Simulation summary

crystal  symmetry  case  functional  computed minimum direct energy gap [eV]
Zn<sub>3</sub>S<sub>2</sub>Te  P3m1  (0001) biaxial strain, ε = -2%  HSEsol  1.144